Within DFT-PBE, a Nb substitutional on Hf in rhombohedral HfSiC₂ in R3m (ε_biaxial = +2.25%, strain plane (0001) in the ordered-cell basis, doping level 1/7) is found to have a substitution energy of 0.8 eV.
the monoclinic B₃Al₂As₅ (100) surface in C2 (16.5 Å thick film) was studied in HSE06@PBE, where its conduction band minimum below the vacuum level equals 3.4 eV.
Within PBE+D3(BJ), neutral antisite Al on the In sublattice in monoclinic InGaAl₂N₄ in Pm (32-atom cell, chemical potentials of the pure elements) (remark: doubtful: it includes the strain energy of another functional's geometry) is found to have an energy of formation of -3.5 eV.
rhombohedral Li₂TaNbO₆ in R3̄ was studied in DFT-PBEsol, where its a-axis lattice constant equals 5.166 Å and its c equals 13.73 Å.
A neutral O vacancy (site 3 of 3) in trigonal Cd₅ZnO₆ in P3̄m1 (cell size N_atoms = 36) was studied in DFT-r2SCAN, where its calculated electronic gap between occupied and empty levels equals 0.000 eV.
the monoclinic BiSb₃S₂Te₄ (010) surface in Cm (4.2 Å thick film) was studied in DFT-PBE, where its VBM depth below vacuum equals 5.1 eV.
Within DFT-PBEsol, half-Heusler TiCoSb is found to have a mean atomic volume of 16 Å3/atom.
Within DFT (LDA), a Fe substitutional on Ru in cubic TiNbRu₂ in Fm3̄m (sublattice concentration 1/16) is found to have a total magnetization of the cell of 2.27 μB and a highest spin moment of any atom of 1.741 μB.